Simulation summary

Q: What does DFT (PBEsol) give for AlNb4C2 in P6_3/mmc?
A: The E_f is -0.57 eV/atom.

Task: estimate the r2SCAN meta-GGA result for BaCl2O6 in Fdd2.
Answer: cell volume per atom 17.0 Å3/atom

Task: estimate the r2SCAN+rVV10 result for SrBaNBr in R-3m.
Answer: E_f -1.52 eV/atom

Task: estimate the HSE06 hybrid DFT result for NdOsCl in P-3m1 (remark: 4f levels left out).
Answer: calculated electronic band gap 0.00 eV